Computed values

With rev-vdW-DF2, we obtain for CH3CH2OH* → CH3CHOH* + H* on Ru(0001) at a MeCp precoverage of 1.9 nm⁻² (lateral cell area: 1.59 nm²) (remark: this method missed its lab check on clean surfaces' barriers; the clean surface's cell may differ in width) a transition-state destabilization relative to the clean surface, both energies referenced to the gas (positive = less stable) of 0.35 eV.